Calculations on cubic Ti₄Pd₃PtGe₄ in P4̄3m with PBEsol (remark: doubtful) yield a static relative permittivity of 25.7.

Calculations on BaSiP2O8 in C2/m (-1% uniaxial strain along [010]) with r²SCAN yield a static relative permittivity of 7.9.

Calculations on orthorhombic ordered CaTe₀.₂Se₀.₈ in Immm (at 0.5 GPa) with r²SCAN yield a static relative permittivity of 11.4.

Calculations on Zn4InGaO7 in P63/mmc (+2.4% biaxial strain in the (0001) plane) with PBEsol (remark: doubtful) yield a static relative permittivity of 11.9.

Calculations on trigonal Sc₃In₂GaN₆ in P3m1 with r2SCAN+D3(BJ) yield a static relative permittivity of 12.4.

With r2SCAN+D3(BJ), we obtain for tetragonal CsKOsO₄ in I4̄ a static relative permittivity of 4.6.

Calculations on monoclinic Rb₂Ag₂ThO₄ in C2/m (cell parameters taken from Rb₂Na₂ThO₄) with r2SCAN+D4 yield a static relative permittivity of 11.5.

Calculations on InAl4P5 in I-4 with PBEsol yield a static relative permittivity of 11.1.

With r²SCAN, we obtain for tetragonal magnesium orthogermanate (Mg₂GeO₄) in I4̄2m a static relative permittivity of 5.3.

Calculations on anti-PbCl2-type rubidium telluride with PBEsol yield a static relative permittivity of 8.9.

With r²SCAN, we obtain for orthorhombic CaPtH₄ in Immm a static relative permittivity of 15.4.

Calculations on rhombohedral Mg₂ScAl₃O₈ in R3̄m with PBEsol yield a static relative permittivity of 9.9.

With PBEsol, we obtain for NaLa2RbTe4 in P2/m a static relative permittivity of 16.2.

Calculations on trigonal Al₃PAs₂ in P3m1 with PBEsol yield a static relative permittivity of 11.2.

Calculations on SrMgAsO4F in C2/c (on the lattice of CaMgAsO4F) with r²SCAN yield a static relative permittivity of 8.5.

With PBEsol, we obtain for rhombohedral LuScAl₂O₆ in R3 a static relative permittivity of 15.6.

With r²SCAN, we obtain for triclinic Zn₄SeS₃Cl₄ in P1 a static relative permittivity of 6.7.

Calculations on triclinic BeZnGe₂P₂As₂ in P1 with PBEsol (remark: doubtful) yield a static relative permittivity of 14.3.

Calculations on tetragonal Zn₄SeS₂Te in I4̄ (biaxially strained by -1% in the (100) plane) with PBEsol yield a static relative permittivity of 10.2.

With r²SCAN, we obtain for Sr4SSe3 in Pmmm a static relative permittivity of 10.7.

Calculations on tetragonal ordered ZnSe₀.₇₅Te₀.₂₅ in I4̄2m with r2SCAN+D4 yield a static relative permittivity of 9.7.

With PBEsol, we obtain for Cd2Pb2SeS3 in C2 a static relative permittivity of 70.8.

Calculations on cubic TiCoBi in F4̄3m with PBEsol yield a static relative permittivity of 33.6.

Calculations on tetragonal ordered Ga₀.₂Al₀.₈Sb in I4̄m2 with PBEsol (remark: doubtful) yield a static relative permittivity of 14.3.